Simulation summary

| Crystal | Case | Method | Remark | Result |
|---|---|---|---|---|
| N on O's site near the interface of amorphous Al2O3 on amorphous InGa3Zn2O8 | 2.5 Å into the amorphous InGa3Zn2O8 from interface 1, at a site bonded to 2 Ga + 2 Zn | DFT-HSE06 | one site in one model; a metastable level; the glass itself may hold the carrier; includes a wider rearrangement of the stack; not converged with the cell's size; an unsure charge correction; this method missed its lab check | thermodynamic charge-state transition energy (+2/+1) measured from the valence band top of amorphous InGa₃Zn₂O₈ 2.47 eV; conduction band minimum of amorphous InGa₃Zn₂O₈ minus the (+2/+1) charge transition level 0.39 eV; thermodynamic charge-state transition energy (+2/+1) measured from the valence band top of amorphous Al₂O₃ 2.23 eV; conduction band minimum of amorphous Al₂O₃ minus the (+2/+1) charge transition level 3.21 eV |
| O-site C near the a-HfO₂/a-InGa₃Zn₂O₈ interface | 1.9 Å into the amorphous InGa3Zn2O8 from interface 1 | HISS | one site in one model; a metastable level in HSE06; the glass itself may hold the carrier; includes a wider rearrangement of the stack; the same calculation in HSE06 missed its lab check | thermodynamic charge-state transition energy (+3/+2) measured from the valence band top of amorphous InGa₃Zn₂O₈ 2.92 eV; thermodynamic charge-state transition energy (+1/0) measured from the valence band top of amorphous InGa₃Zn₂O₈ 3.08 eV; thermodynamic charge-state transition energy (-1/-2) measured from the valence band top of amorphous InGa₃Zn₂O₈ 3.66 eV |